With rev-vdW-DF2, we obtain for Zr3S3Se2Te (space group Cm) a formation energy of -1.45 eV atom⁻¹.
Calculations on KCoSe2 (space group C2/c) with PET-OMat-S (machine-learned potential) (remark: not the ground state) yield a formation energy of -0.60 eV atom⁻¹.
With HSE06, we obtain for K2NaUCl6 (space group Fm-3m) (remark: doubtful: it includes the strain energy of another functional's geometry) a formation energy of -2.12 eV atom⁻¹.
With r2SCAN, we obtain for Ac2OH4 (space group R-3m) a formation energy of -1.32 eV atom⁻¹.